formula & space group & method & remark & bulk modulus B$_{0}$ [GPa] & experiment \\
\hline
TeAsI & P3m1 & PET-MAD-S 1.6+D3(BJ) (machine-learned potential) & - & 24 & - \\
strontium rhodium phosphide (Sr$_{4}$Rh$_{3}$P) & Pmm2 & r2SCAN & - & 47 & - \\
intermetallic VRe$_{7}$ & P4/mmm & r2SCAN & - & 363 & - \\
yttrium indium zirconium telluride (Y$_{3}$In$_{3}$ZrTe$_{8}$) & R-3m & r2SCAN & - & 27 & - \\
hafnium zirconium tungsten nitride (Hf$_{3}$Zr$_{2}$WN$_{6}$) & P3m1 & PET-OMAD-S (machine-learned potential) & - & 257 & - \\
UCs2S4 & I4/mmm & PBEsol & - & 29 & - \\
Ti4Ni3 & P6/mmm & MACE-MPA-0 (machine-learned potential) & - & 148 & - \\
LaNi4Al2 & I4/mmm & MACE-MPA-0 (machine-learned potential) & - & 108 & - \\
hafnium tantalum phosphide (HfTa$_{6}$P$_{4}$) & P-6m2 & MACE-MPA-0 (machine-learned potential) & doubtful: the cell is unstable against strain in DFT & 222 & - \\
zinc cadmium sulfide (ZnCdS$_{4}$) & P2$_{1}$/c & PBEsol & - & 75 & - \\
chromium silver mercury selenide (Cr$_{4}$AgHgSe$_{8}$) & F-43m & PET-OMat-S (machine-learned potential) & - & 63 & - \\
calcium lithium arsenide (CaLiAs) & P-6m2 & LDA & - & 49 & - \\
cadmium mercury zinc telluride (CdHg$_{2}$ZnTe$_{4}$) & P-4m2 & PET-MAD-S 1.6+D3(BJ) (machine-learned potential) & - & 43 & - \\
tantalum cobalt germanide (TaCoGe$_{2}$) & P4/nmm & r2SCAN & - & 180 & - \\
Ca$_{2}$AsN$_{3}$ & Cmc2$_{1}$ & MACE-MPA-0 (machine-learned potential) & - & 106 & - \\
NbAuGa & P-6m2 & PET-MAD-S 1.6 (machine-learned potential) & - & 170 & - \\
wurtzite HgS & P63mc & SOGGA & - & 62 & HgS (α (cinnabar), P3121): bulk modulus = 19.4 GPa (298 K) \\
HfTi$_{2}$SiC$_{4}$ & P3m1 & PET-OMAD-S (machine-learned potential) & - & 161 & - \\
intermetallic W$_{2}$PdPtNi$_{2}$ & P4mm & r2SCAN & - & 261 & - \\
calcium cobalt platinum nitride (Ca$_{2}$CoPtN) & P4/mmm & HSEsol & - & 101 & - \\
intermetallic MgZrNi & P-62m & r2SCAN & - & 107 & - \\
La$_{8}$P$_{2}$Te$_{4}$SeS & C2/m & r2SCAN & - & 65 & - \\
intermetallic MoIrCu$_{4}$ & F-43m & r2SCAN & - & 234 & - \\
ScPtPd2 & P4/mmm & PBEsol & - & 187 & - \\